Computed values

Calculations on the (100) surface plane of Cs1 Cu1 S1 (Cmcm) (7.9 Å thick layer) with DFT-PBEsol yield a CBM depth below vacuum of 2.39 eV.